Q: What does PBEsol on r²SCAN+rVV10 geometries give for a ferroelectric o-phase (Pca21) Hf0.5Zr0.5O2 (001) layer between two grounded Ir (110) contacts (8 cation planes thick, ordered alloy, fcc Ir strained to fit the film, abrupt single-domain model, polarization counted from cubic fluorite, polarized from bottom to top, with one O moved from the film's outermost layer into the electrode at the top interface, one per 79 Å², neutral cell) (remark: not checked against measurements; an electrode reconstructed; the defect is spread over several sites; an unfinished lab check has two electrodes in the wrong order)?
A: The energy cost of moving the O atom from the film into the electrode is 5.03 eV.

Q: What does PBEsol on r²SCAN+rVV10 geometries give for a ferroelectric o-phase (Pca21) Hf0.5Zr0.5O2 (001) layer between two grounded W (110) contacts (8 cation planes thick, ordered alloy, bcc W strained to fit the film, abrupt single-domain model, polarization counted from cubic fluorite, polarized from bottom to top, with one O moved from the film's outermost layer into the electrode at the bottom interface, one per 79 Å², neutral cell) (remark: not checked against measurements; the moved atom left the layer that it was put in; an unfinished lab check has two electrodes in the wrong order)?
A: The energy cost of moving the O atom from the film into the electrode is 3.38 eV.

Q: What does RPBE on r²SCAN+rVV10 geometries give for a shorted capacitor of polar (Pca21) Hf0.5Zr0.5O2 (001) between CoAl(110) electrodes (8 cation planes thick, ordered alloy, CsCl-type CoAl strained to fit the film, abrupt single-domain model, polarization counted from cubic fluorite, polarized from bottom to top, with one O moved from the film's outermost layer into the electrode at the top interface, one per 79 Å², neutral cell) (remark: not checked against measurements; the electrode is strained by up to 6.9%; an unfinished lab check has two electrodes in the wrong order)?
A: The energy cost of moving the O atom from the film into the electrode is 2.98 eV.

Q: What does LDA on r²SCAN+rVV10 geometries give for an MFM capacitor at V = 0 (film: Pca21 Hf0.5Zr0.5O2 (001), both electrodes: RuO2 (100) with O termination) (8 cation planes thick, ordered alloy, rutile RuO2 strained to fit the film, abrupt single-domain model, polarization counted from cubic fluorite, polarized from bottom to top, with one O moved from the film's outermost layer into the electrode at the top interface, one per 79 Å², neutral cell) (remark: not checked against measurements; an energy is sensitive to spin; the moved atom left the layer that it was put in; the defect is spread over several sites; an unfinished lab check has two electrodes in the wrong order; the film became distorted at an interface)?
A: The energy cost of moving the O atom from the film into the electrode is 4.34 eV.